Simulation summary

bare Mo(110), F atom (bonded to C; one of 3 alike) of intact adsorbed hexafluorobutadiene, coverage 0.89 per nm²; r2SCAN+rVV10 (remark: at best metastable, as a reacted form is lower); bonded F–C distance 1.36 Å; vertical offset Δz from the highest non-H atom of the pre-adsorption surface 2.9 Å
4H-carborundum, $\mathrm{F_{i}}$–$\mathrm{F_{i}}$, 4H polytype, charge 0, C1 symmetry; HSE06 at r2SCAN's lattice; d(F–C) at the defect 1.532 Å; mean separation of 2 neighboring silicon atoms from the defect's fluorine atom closest to silicon 1.846 Å
Si(100)-(2×1), with one OH and one H on each dimer, and every OH on the same side of the row, F atom (in C2HF3O2; bonded to C; one of 3 alike) of reacted CF3COOH (inserted into a surface Si-Si bond), coverage 0.85 per nm²; r2SCAN+rVV10 (remark: other products may be lower); bonded F–C distance 1.35 Å; vertical offset Δz from the highest non-H atom of the pre-adsorption surface 2.2 Å
amorphous InGaZnO$_4$ surface with OH at an areal density of 6.9 nm⁻², F atom (bonded to C; one of 6 alike) of intact adsorbed hexafluoroacetylacetone (enol), coverage 0.86 per nm²; r2SCAN+rVV10 (remark: one small patch, and a learned potential made the glass; the surface is metastable, as it has a lower form; at best metastable, as a reacted form is lower; a bond of the surface opens); bonded F–C distance 1.33 Å; vertical offset Δz from the highest non-H atom of the pre-adsorption surface 3.0 Å